RhSbS$_{3}$, substitutional Ir impurity at the Rh site (IrRh) in a sheet, 1 in every 8 substituted by HISS => calculated width of the largest electronic gap close to E$_{F}$ 1.413 eV, calculated ε(lowest unoccupied) − ε(highest occupied) 1.413 eV
Ru5CuAl6 (Immm), neutral N interstitial, 24-atom cell by r²SCAN => maximum displacement of a host atom from its unrelaxed position 0.315 Å